{"formula": "TaVMo2B4", "sg": "Amm2, #38", "xc": "r²SCAN", "interband ε2 (3 eV)": 14, "interband ε2 (5 eV)": 14}
{"formula": "FeCo2InN", "sg": "P4/mmm", "xc": "r²SCAN", "site moments (Fe) [μB]": 2.19, "site moments (Co) [μB]": 1.04, "site moments (In) [μB]": -0.07, "site moments (N) [μB]": 0.11}
{"formula": "Sr2IrPt3Sn4", "sg": "P-4m2, #115", "xc": "r²SCAN", "field gradient Vzz (Sr) [×10²¹ V/m²]": 1.51, "field gradient's asymmetry (Sr)": 0.48, "quadrupole coupling size (Sr) [MHz]": 11.2, "highest NQR line (Sr) [MHz]": 1.83}
{"formula": "IrAsTe", "sg": "P21/c, #14", "xc": "HSE06", "calculated band gap [eV]": 0.7}
{"formula": "CuVTe2", "sg": "P21/m, #11", "xc": "r²SCAN", "formation energy [eV/atom]": -0.4}
{"formula": "CsCaFe2Cl8", "sg": "C2/m, #12", "xc": "r²SCAN", "Curie temperature [K]": 6.0, "mean field temperature [K]": 10, "Curie Weiss temperature [K]": 10}
{"formula": "VRhGe", "sg": "P4/nmm, #129", "xc": "r²SCAN", "mean Bader charge (V) [e]": 0.77, "mean Bader charge (Rh) [e]": -0.55, "mean Bader charge (Ge) [e]": -0.21}
{"formula": "Sr(HSeO3)2", "sg": "P-1, #2", "xc": "HSE06", "calculated least direct gap [eV]": 5.87, "calculated band gap with spin-orbit coupling [eV]": 5.79}